* monoclinic Bi7O5F11 [No. 5], neutral F vacancy (V_F), site 4c at 0.18 0.24 0.98, F-rich: r²SCAN unrelaxed defect formation energy 5.18 eV, variation of the total magnetic moment 1 μB
* monoclinic Ag2ZnSiO4 [No. 7], neutral Ag vacancy (V_Ag), site 2a at 0.22 0.3 0.74, Ag-rich: r²SCAN unrelaxed defect formation energy 1.38 eV, variation of the total magnetic moment 0.9 μB